First-principles data

1. dissociation of adsorbed SiH2I2 into SiHI2* and H* on Si-terminated NiSi2(111) bearing 1.7 PF3 per nm², supercell area of 1.15 nm²: optB88-vdW//rev-vdW-DF2 (remark: the same calculation in rev-vdW-DF2 missed its lab check on clean surfaces' barriers; an adsorbed state may be short-lived) activation barrier relative to the adsorbed reactant 0.67 eV, reverse reaction barrier with respect to separately adsorbed products 1.68 eV
2. amorphous 1:4:1 indium-gallium-zinc oxide, O atom (bonded to 2 Ga and 1 Zn at 1.82 to 2.00 Å) (the higher in coupling of 2 such), pristine structure from quench run 4: LAK on r2SCAN geometries (remark: such values missed their lab check; a learned potential made the glass; the sign means little, as η is near 1) ¹⁷O quadrupolar coupling constant C_Q -4.81 MHz
3. HfAl2O5 glass, reaction Hf-O + NH3 → Hf-NH2 + H-O of one molecule with one Hf-O bond, one typical reaction site, bond length 2.12 Å, first shell of the attacked Hf: 6 O, of the leaving O: 2 Al and 1 Hf at 117° and 132° to the bond: transition-state theory on r2SCAN+rVV10 (remark: not checked against measurements; a learned potential made the glass; other bonds change too; includes the molecule's move from another atom, where it may react more easily; the attacked bond doesn't fully break; no tunnelling or back reaction) log₁₀ A (pre-exponential factor A in s⁻¹, with zero-point correction, 25 °C) 14.2, log₁₀ A (pre-exponential factor A in s⁻¹, with zero-point correction, 400 °C) 13.6, log₁₀ A (pre-exponential factor A in s⁻¹, with zero-point correction, 900 °C) 13.5
4. Ta at the Σ5 (210)[001] symmetric tilt grain boundary in bcc W, areal solute density 1.11 atoms/nm²: r²SCAN (remark: this method missed its lab check) ΔE_seg of the lowest-energy segregation site vs. the most stable bulk W site (negative = favourable) -0.34 eV
5. HfO2/SiO2/Si(001) stack (model 2), Si atom (bonded to 1 F at 1.60 Å, 1 O at 1.63 Å and 2 Si at 2.33 Å; bonded to the added F; 0.6 Å into the Si from the Si/SiO2 interface at the channel's upper face) at a Si dangling bond (backed by two Si and one O) with added F (charge 0; 0.1 Å into the amorphous SiO2 from the Si/SiO2 interface at the channel's upper face) in a stack: r2SCAN ΔSCF on HSE06 geometries (remark: atoms' shifts narrowly missed their lab check; one small model of the interface; the frozen core made Si's shifts 12% too large in test molecules) BE(Si 2p) − mean BE(Si 2p inside defect-free Si) 2.02 eV
6. C-type O3Y2, point defect H_i, spin-polarized, total moment 1 μB at charge state 0 and 0 μB at charge state -1, not the lowest-energy structure but a metastable one at charge state 0: HISS + one-dimensional multiphonon theory with HSE06 coupling (remark: one charge is never the lowest (negative U); such values missed their lab check badly, and real capture can be far faster) direct non-radiative multiphonon capture cross-section for electrons at 300 K, defect initially in charge state 0 6.6e-24 cm²
7. monoclinic HfO2 [P21/c], C_O-La_Hf pair, net charge +2, electron spin 1/2, host O site with 3 bonds to Hf averaging 2.08 Å, symmetry close to C1: HSE06 net unpaired spin on all carbon atoms combined 0.62 electrons, net unpaired spin on all hafnium atoms combined 0.08 electrons, net unpaired spin on all lanthanum atoms combined 0.01 electrons, net unpaired spin on all oxygen atoms combined 0.28 electrons
8. the reaction SiH3Cl* → SiH3* + Cl* on Si-terminated Mo3Si(110) precovered with 7.4 Br per nm², 1.35 nm² cell: RPBE//rev-vdW-DF2 (remark: the layer rearranges into a higher form than its reference, and a lower one may exist; the reactant is unbound in this method, so this means little) activation barrier relative to the adsorbed reactant 2.27 eV
9. GaN (gallium nitride), B_Ga-Va_N pair, spin-polarized, total moment 1 μB at charge state +2 and 0 μB at charge state +1, not the lowest-energy structure but a metastable one at charge state +1: r2SCAN + one-dimensional multiphonon theory with HSE06 coupling (remark: one charge is never the lowest (negative U); such values missed their lab check badly, and real capture can be far faster) direct multiphonon hole capture cross-section at 300 K, charge state +1 2.2e-20 cm²
10. amorphous Ta40W35Si25 with one added Nb atom, largest interstitial voids as initial sites, relaxed, arithmetic mean over sites: r²SCAN (remark: this method missed its lab check; a learned potential made the glass; some hops don't start from their lowest state; the glass settled further at some sites; single hops understate the barrier to diffusion) lowest single-hop migration barrier 1.97 eV, insertion energy at the transition state of the easiest hop, with respect to bulk Nb 3.24 eV
11. amorphous indium zinc oxide with an atomic In:Zn ratio of 1:5, O atom (bonded to 1 In and 3 Zn; 3.16 Å from the defect) at an O vacancy (charge +2; the missing O was bonded to 4 Zn; nearest metals Zn at 2.2 Å, Zn at 2.2 Å, Zn at 2.3 Å, Zn at 2.6 Å and In at 2.9 Å): LAK on r2SCAN geometries (remark: such values missed their lab check; a learned potential made the glass) ¹⁷O quadrupolar coupling constant C_Q 2.55 MHz
12. the gas-phase addition RuO4 + SiCl(CH3)3 → RuO3(Si(CH3)3(O))Cl: PBE0-D3(BJ)//ωB97X-D3(BJ) (remark: not checked against measurements; a species has a lower, rearranged form; a ground state's spin is unsure) molar reaction enthalpy Δ_rH at T = 298 K 84.4 kJ mol⁻¹
13. bare cubic TaN(100), distorted, surface Ta atom (bonded to 5 N and H, and to C of the adsorbate; 0.7 Å below the adsorbate-free surface's top heavy atom; one of 2 alike) beside intact adsorbed GaMe3, coverage 0.65 per nm²: r2SCAN ΔSCF on r2SCAN+rVV10 geometries (remark: its lab check passed, but had no case like this; the thin slab distorts; the surface is metastable, as it has a lower form; the slab is probably too thin, so it may be 0.4 eV off; its calibration, in a metal, may not carry over) binding energy of the Ta 4f7/2 photoemission line (zero at the Fermi level, calibrated using one measured line) 23.96 eV
14. near-interface V_Ga, fully strained (pseudomorphic) Al0.5Ga0.5N on GaN(0001), 3.5 Å into the Al0.5Ga0.5N from interface 2, the N face, (000-1), of GaN against Al0.5Ga0.5N, at a site bonded to 4 N, Fermi level at the VBM of GaN, against α-Ga: r²SCAN (remark: one site in one model; the defect moves or rebonds away from this site; not checked against measurements) E^f (q = +4) 8.76 eV, E^f (q = +3) 8.12 eV, E^f (q = +2) 8.36 eV
15. the reaction Ti(N(CH3)2)2Cl2* → Ti(N(CH3)2)2Cl* + Cl* on Al-terminated Al3Ti(110) precovered with 8.6 C per nm², 1.4 nm² cell: rev-vdW-DF2 (remark: this method missed its lab check on clean surfaces' barriers; the layer has a lower arrangement that the search missed; the barrier may be too high, as the path starts above the reactants' lowest state; the surface itself rearranges; counts from the reactant's rearranged layer; may include a further rebuilding of the surface; the barrier may be too low, as DFT didn't follow the whole path) transition-state energy relative to the gas-phase reactant -3.01 eV, coverage-induced shift of the transition-state energy from its clean-surface value, both relative to the gas phase -1.36 eV
16. the reaction CH3OH* → CH2OH* + H* on Mo(110) precovered with 5.3 Cl per nm², 1.12 nm² cell: rev-vdW-DF2 (remark: not checked against measurements; the layer rearranges into a higher form than its reference, and a lower one may exist) reaction energy E_rxn, non-interacting separate adsorbates 0.01 eV